Al₅CoW₂ (space group P4/mmm) / r²SCAN / theoretical Eg 0.00 eV
GeO₆Si₂ (space group C2), ε_biax = -0.5% in the (001) plane / LDA / theoretical Eg 4.73 eV
Al₄AsSb₃ (space group R3m) / PET-OMat-S (machine-learned potential) / bulk elastic modulus 52 GPa
N₂TiZr (space group P4/mmm), ε_biax = +1% in the (110) plane / PBEsol / length of lattice vector a 3.130 Å / lattice parameter c 4.444 Å / ρ 6.375 g/cm³ / ⟨dNN⟩ 2.198 Å / min. Zr–1NN distance 2.198 Å / longest Zr bond length in the first coordination shell 2.228 Å
Ge₃O₈Ti (space group Cmmm), using the TiSi₃O₈ cell parameters / PBEsol / ⟨dNN⟩ 1.817 Å / mean distance d_avg of the 6 nearest atoms from the Ge site 1.821 Å
La₅O₉Y (space group P3m1), +4.5% shear deformation between [0001] and [11̄00] / PBE / ⟨dNN⟩ 2.391 Å / min. La–1NN distance 2.339 Å / longest La bond length in the first coordination shell 2.867 Å
Ce₂S₅Sn (space group Pbam) / LDA / length of lattice vector a 7.460 Å / unit cell dimension b 10.97 Å / lattice parameter c 3.962 Å / ρ 5.730 g/cm³ / ⟨dNN⟩ 2.645 Å / min. S–1NN distance 2.565 Å
SSe₃Te₂Zn₆ (space group P3m1) / PBE / elastic constant C13 29.52 GPa / elastic constant C33 100.8 GPa / elastic constant C44 22.05 GPa